La2Sn2O7 (Fd-3m), -3% uniaxial strain along [001], other dimensions held | WC | effective mass of electrons 0.33 mₑ
BaCaPH (P63mc) | HLE17 | calculated lowest direct bandgap 2.517 eV
FeRh2S4 (P-1), +2% uniaxial strain along [001], other dimensions held | HISS | net magnetization 0.00 μ_B/atom
SnGeO4 (I-4) | SCAN0 | calculated band gap Eg 5.73 eV
ZnMnCaF6 (P312) | PBEsol+DMFT | largest long-lived d-shell local moment in the paramagnetic state 4.919 μB | maximum equal-time d-shell moment 4.927 μB
TaSc6O12 (R-3) | SevenNet-l3i5 (machine-learned potential) | formation enthalpy -3.30 eV per atom
SrLi2Pt (Cmcm) | HSE06 | θD from the mean sound velocity 203.9 K
Ba6SbP5 (P31m) | BLYP | formation enthalpy -1.21 eV per atom
ZrCu2Cs2Te4 (C222) | MACE-MPA-0 (machine-learned potential) | mean atomic volume 35.9 Å^3/atom
Ta2Sr3O3S4 (P6_3) | optB86b-vdW (remark: doubtful: it includes the strain energy of another functional's geometry) | formation enthalpy -2.33 eV per atom
MoCo7 (Pmmm) | GAM (remark: doubtful: it includes the strain energy of another functional's geometry) | formation enthalpy 0.14 eV per atom
Nb2TaHfS8 (C2/m) | HSE06+D3(BJ) | density of electronic states g(E) within roughly 0.4 eV on either side of the Fermi level 0.276 states/eV per atom
zinc thiogallate (P-3m1) | HSE06+D3 | mean atomic volume 20.6 Å^3/atom
HfSnVS6 (P312) | PBEsol+DMFT | largest long-lived d-shell local moment in the paramagnetic state 0.837 μB | maximum equal-time d-shell moment 1.882 μB | quasiparticle mass enhancement factor m*/mb 1.680
CrInO2 (C2/m), +0.75% biaxial strain in the (010) plane | r2SCAN | net magnetization 0.00 μ_B/atom
ZnNa2SiSe4 (I-4), at 6 GPa | CAM-B3LYP | calculated band gap Eg 5.92 eV
AgNCO (Cm) | HSE06 | calculated lowest direct bandgap 3.745 eV | directionally averaged hole effective mass (harmonic mean) 1.431 mₑ
KHCl2 (R-3m) | PET-OMat-S+D3(BJ) (machine-learned potential) (remark: without LO-TO splitting) | maximum zone-center phonon frequency (no LO-TO splitting) 908 1/cm
Hf4MoSi3 (I4/mcm), +1.6% biaxial strain in the (110) plane | r2SCAN | density of electronic states g(E) within roughly 0.4 eV on either side of the Fermi level 0.497 states/eV per atom | ⟨σ∥⟩ (tension positive) 5.438 GPa
ZrIn2Cl6 (P-31m), at 1.5 GPa | r2SCAN+rVV10 | unit-cell edge length a 7.371 Å | lattice parameter c 5.501 Å | crystal density 3.423 g/cm³ | ⟨dNN⟩ 2.598 Å | shortest Zr nearest-neighbour distance 2.474 Å | longest Zr bond length in the first coordination shell 2.474 Å
BiInSe2 (R3m) | r2SCAN+rVV10 | unit-cell edge length a 4.159 Å | lattice parameter c 23.41 Å | crystal density 6.843 g/cm³ | ⟨dNN⟩ 2.960 Å | shortest Se nearest-neighbour distance 2.894 Å | longest Se bond length in the first coordination shell 3.028 Å
nitrogen (P6_3/mmc), +1% biaxial strain in the (0001) plane | HSE06+D3 (remark: doubtful) | directionally averaged hole effective mass (harmonic mean) 3.268 mₑ
Zr3HfS8 (P-4m2) | PBE0@PBE | calculated band gap Eg 2.58 eV
CoRuSc4 (P4/mmm), +1.5% biaxial strain in the (001) plane | PBEsol | density of electronic states g(E) within roughly 0.2 eV on either side of the Fermi level 0.749 states/eV per atom | spin polarization around the Fermi energy -1.79 % | largest atomic spin magnetic moment 0.705 μB | ΔE vs. the undeformed cell 4.532 meV per atom | ⟨σ∥⟩ (tension positive) 2.408 GPa